DFT results

We ran DD-r2SCAN on interstitial C next to interstitial C in C in Fd-3m (in its lowest form at each charge) and found that its lowest of the three principal elastic dipole components, charge +1, Fermi level pinned to the VBM (positive = lattice dilation) is 19.1 eV, its intermediate principal double-force moment of the defect (elastic dipole, positive = expansive), charge +1, Fermi level at the top of the valence band is 22.5 eV and its maximum eigenvalue of the elastic dipole tensor Pij for q = +1 and EF = E_VBM (positive = expansive) is 124.2 eV.
We ran RPBE on Ir on Al's site in θ-CuAl2 in I4/mcm (remark: not checked against measurements) and found that its lowest principal value of the force dipole tensor (positive when it dilates the crystal) is -7.7 eV, its intermediate eigenvalue of the elastic dipole tensor (positive for lattice expansion) is -1.5 eV and its largest eigenvalue of the defect force-dipole tensor (positive when the defect expands the lattice) is -0.3 eV.
We ran hybrid DFT (HSE06) on a complex of an interstitial hydrogen atom and interstitial oxygen (H_i–O_i) in monoclinic Ga2O3 (most stable geometry for each charge state) (remark: not checked against measurements) and found that its lowest of the three principal elastic dipole components, charge -1, Fermi level pinned to the VBM (positive = lattice dilation) is 14.0 eV, its intermediate principal double-force moment of the defect (elastic dipole, positive = expansive), charge -1, Fermi level at the top of the valence band is 19.2 eV and its maximum eigenvalue of the elastic dipole tensor Pij for q = -1 and EF = E_VBM (positive = expansive) is 20.8 eV.
We ran DFT (r2SCAN) on Hf on Ga's site in InGaZnO4 in P2/m (with its cations ordered, in its lowest form at each charge) (remark: not checked against measurements) and found that its lowest of the three principal elastic dipole components, charge +1, Fermi level pinned to the VBM (positive = lattice dilation) is 8.3 eV, its intermediate principal double-force moment of the defect (elastic dipole, positive = expansive), charge +1, Fermi level at the top of the valence band is 8.3 eV and its maximum eigenvalue of the elastic dipole tensor Pij for q = +1 and EF = E_VBM (positive = expansive) is 16.4 eV.
When a fluorine-for-carbon substitution (F_C) in 3C-SiC (most stable geometry for each charge state) is calculated with DD-r2SCAN (remark: not checked against measurements), the lowest of the three principal elastic dipole components, charge +3, Fermi level pinned to the VBM (positive = lattice dilation) is 4.5 eV, the intermediate principal double-force moment of the defect (elastic dipole, positive = expansive), charge +3, Fermi level at the top of the valence band is 7.5 eV and the maximum eigenvalue of the elastic dipole tensor Pij for q = +3 and EF = E_VBM (positive = expansive) is 7.5 eV.
We ran hybrid DFT (HSE06) on a calcium-for-gallium substitution (Ca_Ga) in hexagonal GaN (most stable geometry for each charge state) (remark: not checked against measurements) and found that its lowest of the three principal elastic dipole components, charge +1, Fermi level pinned to the VBM (positive = lattice dilation) is 12.3 eV, its intermediate principal double-force moment of the defect (elastic dipole, positive = expansive), charge +1, Fermi level at the top of the valence band is 16.6 eV and its maximum eigenvalue of the elastic dipole tensor Pij for q = +1 and EF = E_VBM (positive = expansive) is 16.9 eV.
When an interstitial hafnium atom (Hf_i) in alpha-quartz SiO2 (in the energetically most favorable arrangement on its migration route) is calculated with DFT (PBEsol) (remark: depends on the cell's size; a rival form or path lies close; not checked against measurements), the lowest of the three principal elastic dipole components, charge +4, Fermi level pinned to the VBM (positive = lattice dilation) is -12.1 eV, the intermediate principal double-force moment of the defect (elastic dipole, positive = expansive), charge +4, Fermi level at the top of the valence band is -3.6 eV and the maximum eigenvalue of the elastic dipole tensor Pij for q = +4 and EF = E_VBM (positive = expansive) is -0.5 eV.
We ran DFT (r2SCAN) on a complex of a tin vacancy and an interstitial hydrogen atom (V_Sn–H_i) in rutile SnO2 in #136 (most stable geometry for each charge state) (remark: the supercell may bias an open shell's anisotropy; not checked against measurements) and found that its lowest of the three principal elastic dipole components, charge -2, Fermi level pinned to the VBM (positive = lattice dilation) is 1.0 eV, its intermediate principal double-force moment of the defect (elastic dipole, positive = expansive), charge -2, Fermi level at the top of the valence band is 6.7 eV and its maximum eigenvalue of the elastic dipole tensor Pij for q = -2 and EF = E_VBM (positive = expansive) is 13.0 eV.
When a vacancy of N in theta-TaN in P-6m2 is calculated with DFT (PBEsol) (remark: a doubtful electronic state; not checked against measurements), the lowest principal value of the force dipole tensor (positive when it dilates the crystal) is -2.0 eV, the intermediate eigenvalue of the elastic dipole tensor (positive for lattice expansion) is -2.0 eV and the largest eigenvalue of the defect force-dipole tensor (positive when the defect expands the lattice) is 1.7 eV.
We ran HSEsol on Mg on Al's site next to O on N's site in wurtzite AlN in P63mc (in its lowest form at each charge) (remark: not checked against measurements) and found that its lowest eigenvalue of the elastic dipole tensor in charge state 0 (positive for lattice expansion) is 2.6 eV, its intermediate eigenvalue of the elastic dipole tensor in charge state 0 (positive for lattice expansion) is 4.4 eV and its elastic dipole tensor, max. principal value (q = 0, > 0 for expansion) is 5.3 eV.
We ran DFT (PBEsol) on a complex of a silicon-for-zirconium substitution and a zirconium vacancy (Si_Zr–V_Zr) in monoclinic ZrO2 in #14 (in the energetically most favorable arrangement on its migration route) (remark: a rival form or path lies close; not checked against measurements) and found that its lowest of the three principal elastic dipole components, charge -4, Fermi level pinned to the VBM (positive = lattice dilation) is 5.1 eV, its intermediate principal double-force moment of the defect (elastic dipole, positive = expansive), charge -4, Fermi level at the top of the valence band is 8.3 eV and its maximum eigenvalue of the elastic dipole tensor Pij for q = -4 and EF = E_VBM (positive = expansive) is 23.5 eV.
We ran hybrid DFT (HSE06) on a silver-for-germanium substitution (Ag_Ge) in rutile GeO2 in #136 (most stable geometry for each charge state) (remark: the supercell may bias an open shell's anisotropy; not checked against measurements) and found that its lowest eigenvalue of the elastic dipole tensor in charge state 0 (positive for lattice expansion) is 8.4 eV, its intermediate eigenvalue of the elastic dipole tensor in charge state 0 (positive for lattice expansion) is 12.8 eV and its elastic dipole tensor, max. principal value (q = 0, > 0 for expansion) is 15.8 eV.
We ran DFT (r2SCAN) on an interstitial carbon atom (C_i) in α-Al2O3 in #167 (in the energetically most favorable arrangement on its migration route) (remark: not checked against measurements) and found that its lowest of the three principal elastic dipole components, charge -2, Fermi level pinned to the VBM (positive = lattice dilation) is 3.1 eV, its intermediate principal double-force moment of the defect (elastic dipole, positive = expansive), charge -2, Fermi level at the top of the valence band is 32.9 eV and its maximum eigenvalue of the elastic dipole tensor Pij for q = -2 and EF = E_VBM (positive = expansive) is 38.1 eV.
We ran hybrid DFT (HSE06) on a complex of a boron-for-silicon substitution and an interstitial hydrogen atom (B_Si–H_i) in hafnon (HfSiO4) (most stable geometry for each charge state) (remark: not checked against measurements) and found that its lowest eigenvalue of the elastic dipole tensor in charge state 0 (positive for lattice expansion) is -9.7 eV, its intermediate eigenvalue of the elastic dipole tensor in charge state 0 (positive for lattice expansion) is -6.1 eV and its elastic dipole tensor, max. principal value (q = 0, > 0 for expansion) is 3.7 eV.
When C on N's site next to a vacancy of N in β-Si3N4 in P63/m (in its lowest form at each charge) is calculated with DFT (r2SCAN) (remark: not checked against measurements), the lowest eigenvalue of the elastic dipole tensor in charge state 0 (positive for lattice expansion) is 0.2 eV, the intermediate eigenvalue of the elastic dipole tensor in charge state 0 (positive for lattice expansion) is 0.9 eV and the elastic dipole tensor, max. principal value (q = 0, > 0 for expansion) is 3.1 eV.
When interstitial B in diamond-cubic Ge in Fd-3m (in the lowest form on its migration path) is calculated with DFT (PBEsol) (remark: a rival form or path lies close; the same calculation in r2SCAN missed its lab check), the lowest of the three principal elastic dipole components, charge +1, Fermi level pinned to the VBM (positive = lattice dilation) is 1.9 eV, the intermediate principal double-force moment of the defect (elastic dipole, positive = expansive), charge +1, Fermi level at the top of the valence band is 7.3 eV and the maximum eigenvalue of the elastic dipole tensor Pij for q = +1 and EF = E_VBM (positive = expansive) is 13.7 eV.
When a complex of a nitrogen vacancy and an interstitial hydrogen atom (V_N–H_i) in sinoite (Si2N2O) (most stable geometry for each charge state) is calculated with DFT (r2SCAN) (remark: not checked against measurements), the lowest of the three principal elastic dipole components, charge -2, Fermi level pinned to the VBM (positive = lattice dilation) is -11.2 eV, the intermediate principal double-force moment of the defect (elastic dipole, positive = expansive), charge -2, Fermi level at the top of the valence band is 11.0 eV and the maximum eigenvalue of the elastic dipole tensor Pij for q = -2 and EF = E_VBM (positive = expansive) is 18.7 eV.
When a complex of a carbon-for-oxygen substitution and a titanium-for-hafnium substitution (C_O–Ti_Hf) in polar orthorhombic HfO2 in #29 (most stable geometry for each charge state) is calculated with DFT (r2SCAN) (remark: not checked against measurements), the lowest of the three principal elastic dipole components, charge +2, Fermi level pinned to the VBM (positive = lattice dilation) is -6.0 eV, the intermediate principal double-force moment of the defect (elastic dipole, positive = expansive), charge +2, Fermi level at the top of the valence band is 0.8 eV and the maximum eigenvalue of the elastic dipole tensor Pij for q = +2 and EF = E_VBM (positive = expansive) is 5.7 eV.
When As on Si's site next to B on Si's site in diamond cubic Si in Fd-3m (in its lowest form at each charge) is calculated with hybrid DFT (HSE06), the lowest eigenvalue of the elastic dipole tensor in charge state 0 (positive for lattice expansion) is -9.7 eV, the intermediate eigenvalue of the elastic dipole tensor in charge state 0 (positive for lattice expansion) is -9.7 eV and the elastic dipole tensor, max. principal value (q = 0, > 0 for expansion) is -9.1 eV.
When a tungsten-for-hafnium substitution (W_Hf) in ordered Hf0.5Zr0.5O2 in #7 (ordered alloy, ground-state structure in each charge state) is calculated with hybrid DFT (HSE06) (remark: the supercell may bias an open shell's anisotropy; not checked against measurements), the lowest of the three principal elastic dipole components, charge +1, Fermi level pinned to the VBM (positive = lattice dilation) is -8.8 eV, the intermediate principal double-force moment of the defect (elastic dipole, positive = expansive), charge +1, Fermi level at the top of the valence band is -6.7 eV and the maximum eigenvalue of the elastic dipole tensor Pij for q = +1 and EF = E_VBM (positive = expansive) is -3.3 eV.
We ran hybrid DFT (HSE06) on vanadium (V, which isn't a vacancy) on La's site in hexagonal La2O3 in P-3m1 (in its lowest form at each charge) (remark: not checked against measurements) and found that its lowest of the three principal elastic dipole components, charge +2, Fermi level pinned to the VBM (positive = lattice dilation) is -3.2 eV, its intermediate principal double-force moment of the defect (elastic dipole, positive = expansive), charge +2, Fermi level at the top of the valence band is -3.2 eV and its maximum eigenvalue of the elastic dipole tensor Pij for q = +2 and EF = E_VBM (positive = expansive) is 9.1 eV.
When a nickel-for-zinc substitution (Ni_Zn) in wurtzite ZnO (most stable geometry for each charge state) is calculated with DFT (r2SCAN) (remark: not checked against measurements), the lowest of the three principal elastic dipole components, charge +1, Fermi level pinned to the VBM (positive = lattice dilation) is 0.0 eV, the intermediate principal double-force moment of the defect (elastic dipole, positive = expansive), charge +1, Fermi level at the top of the valence band is 0.7 eV and the maximum eigenvalue of the elastic dipole tensor Pij for q = +1 and EF = E_VBM (positive = expansive) is 0.7 eV.
When a complex of a silicon-for-yttrium substitution and an oxygen vacancy (Si_Y–V_O) in cubic Y2O3 (most stable geometry for each charge state) is calculated with DD-r2SCAN (remark: the supercell may bias an open shell's anisotropy; not checked against measurements), the lowest of the three principal elastic dipole components, charge +2, Fermi level pinned to the VBM (positive = lattice dilation) is -15.6 eV, the intermediate principal double-force moment of the defect (elastic dipole, positive = expansive), charge +2, Fermi level at the top of the valence band is -13.4 eV and the maximum eigenvalue of the elastic dipole tensor Pij for q = +2 and EF = E_VBM (positive = expansive) is -9.2 eV.
We ran DD-r2SCAN on a complex of an aluminum-for-indium substitution and a nitrogen-for-oxygen substitution (Al_In–N_O) in bixbyite In2O3 (most stable geometry for each charge state) (remark: the supercell may bias an open shell's anisotropy; not checked against measurements) and found that its lowest of the three principal elastic dipole components, charge +2, Fermi level pinned to the VBM (positive = lattice dilation) is -8.2 eV, its intermediate principal double-force moment of the defect (elastic dipole, positive = expansive), charge +2, Fermi level at the top of the valence band is -3.5 eV and its maximum eigenvalue of the elastic dipole tensor Pij for q = +2 and EF = E_VBM (positive = expansive) is 5.0 eV.
We ran DFT (PBEsol) on a monovacancy (V_Ti) in alpha-Ti in #194 (remark: this method missed its lab check) and found that its lowest principal value of the force dipole tensor (positive when it dilates the crystal) is -6.5 eV, its intermediate eigenvalue of the elastic dipole tensor (positive for lattice expansion) is -4.5 eV and its largest eigenvalue of the defect force-dipole tensor (positive when the defect expands the lattice) is -4.5 eV.
We ran DFT (PBEsol) on Ru on Mo's site next to a vacancy of Mo in Mo in Im-3m (in the lowest form on its migration path) (remark: a rival form or path lies close; this method missed its lab check) and found that its lowest principal value of the force dipole tensor (positive when it dilates the crystal) is -14.1 eV, its intermediate eigenvalue of the elastic dipole tensor (positive for lattice expansion) is -13.2 eV and its largest eigenvalue of the defect force-dipole tensor (positive when the defect expands the lattice) is -13.2 eV.
We ran DFT (r2SCAN) on a complex of a fluorine-for-nitrogen substitution and a nitrogen vacancy (F_N–V_N) in rock-salt TiN in #225 (in the energetically most favorable arrangement on its migration route) (remark: a rival form or path lies close; not checked against measurements) and found that its lowest principal value of the force dipole tensor (positive when it dilates the crystal) is 5.4 eV, its intermediate eigenvalue of the elastic dipole tensor (positive for lattice expansion) is 7.3 eV and its largest eigenvalue of the defect force-dipole tensor (positive when the defect expands the lattice) is 7.9 eV.